Computed values

MACE-MPA-0 (machine-learned potential) run on Cs3Sn2PbBr9 (P-3m1, No. 164) finished: formation energy from the elements = -1.41 eV/atom
r2SCAN+D3(BJ) run on Sn3SSe5 (P31m, No. 157), 2D sheet, 1 layer thick finished: formation energy from the elements = -0.39 eV/atom
rVV10 run on HfTiS2Se2 (P2/m, No. 10) finished: formation energy from the elements = -1.37 eV/atom
AM05 run on AuCuIn2 (P-3m1, No. 164) (remark: doubtful: it includes the strain energy of another functional's geometry) finished: formation energy from the elements = -0.04 eV/atom
DFT (PBE) run on BaSrAlGa7 (Cm) finished: formation energy from the elements = -0.41 eV/atom
DFT (r2SCAN) run on PtNiSiGe (P21, No. 4) finished: formation energy from the elements = -0.46 eV/atom
DFT (LDA) run on Cu3ZnO4 (Pmmm, No. 47) finished: formation energy from the elements = -0.85 eV/atom
PET-MAD-S 1.6 (machine-learned potential) run on Zn2GeSiN4 (Pc, No. 7) finished: formation energy from the elements = -0.68 eV/atom
DFT (PBEsol) run on In5P4Sb (I-4m2) finished: formation energy from the elements = -0.15 eV/atom
DFT (PBE) run on Ge3STe2 (Cm, No. 8) (remark: doubtful: it includes the strain energy of another functional's geometry) finished: formation energy from the elements = -0.12 eV/atom
DFT (PBE) run on CoPdAs (Pnma) (remark: doubtful) finished: formation energy from the elements = -0.27 eV/atom
MACE-MPA-0+D3(BJ) (machine-learned potential) run on cristobalite-type germanium dioxide (P41212, No. 92) finished: formation energy from the elements = -1.81 eV/atom [experimental value: GeO2 (phase not stated): formation enthalpy -554.8 kJ/mol (298 K)]
PET-MAD-S 1.6 (machine-learned potential) run on In2AlAsN2 (Cm) finished: formation energy from the elements = -0.35 eV/atom
PET-OMat-S (machine-learned potential) run on Ga2Al2As3Sb (R3m, No. 160) finished: formation energy from the elements = -0.30 eV/atom
PET-OMat-S+D3(BJ) (machine-learned potential) run on BiSbSe2Te (R3m, No. 160), 2D sheet, 1 layer thick finished: formation energy from the elements = -0.18 eV/atom
DFT (PBEsol) run on InAl3As4 (Cm, No. 8) finished: formation energy from the elements = -0.36 eV/atom
PET-OMAD-S (machine-learned potential) run on Ru2IrAg (Pmmm, No. 47) finished: formation energy from the elements = 0.37 eV/atom
PET-MAD-S 1.6 (machine-learned potential) run on Ga10SbP7As2 (Pm, No. 6) finished: formation energy from the elements = -0.45 eV/atom
PBE+D3(BJ) run on GaB3N2P2 (Cm, No. 8) (remark: doubtful: it includes the strain energy of another functional's geometry) finished: formation energy from the elements = -0.20 eV/atom
DFT (PBE) run on Hf3ZrSe6S2, 2D sheet finished: formation energy from the elements = -1.41 eV/atom
rSCAN run on Cd4Zn4SeTe7 (Pm, No. 6) (remark: doubtful: it includes the strain energy of another functional's geometry) finished: formation energy from the elements = -0.56 eV/atom
DFT (PBE) run on HgAs2O6 (P-31m, No. 162) finished: formation energy from the elements = -1.00 eV/atom
r2SCAN+rVV10 run on BiSbSeTe2 (P21/m), sheet, 1 layer (remark: doubtful: it includes the strain energy of another functional's geometry) finished: formation energy from the elements = -0.18 eV/atom
revPBE run on YRe2GeC (Cmcm) finished: formation energy from the elements = -0.27 eV/atom
DFT (LDA) run on Zr3CN2 (Immm, No. 71) finished: formation energy from the elements = -1.98 eV/atom
DFT (LDA) run on TaNbO5 (Pmc21, No. 26) finished: formation energy from the elements = -2.93 eV/atom
PET-MAD-S 1.6+D3(BJ) (machine-learned potential) run on monoclinic gallium(III) selenide finished: formation energy from the elements = -0.71 eV/atom [experimental value: Ga2Se3 (phase not stated): formation enthalpy -406 kJ/mol]
MACE-MPA-0 (machine-learned potential) run on HfSnSe2Te2 (Pm, No. 6), 2D sheet, 1 layer thick (remark: doubtful: it includes the strain energy of another functional's geometry) finished: formation energy from the elements = -0.65 eV/atom
DFT (r2SCAN) run on CsRbNaScF6 (F-43m) (remark: doubtful: it includes the strain energy of another functional's geometry) finished: formation energy from the elements = -3.58 eV/atom
PW91 run on NiPtAs4 (P21/c) finished: formation energy from the elements = -0.37 eV/atom
DFT (PBE) run on CaAlGa3O7 (P1, No. 1) finished: formation energy from the elements = -2.31 eV/atom
WC run on Pb2SSe (Cm, No. 8) (remark: doubtful: it includes the strain energy of another functional's geometry) finished: formation energy from the elements = -0.48 eV/atom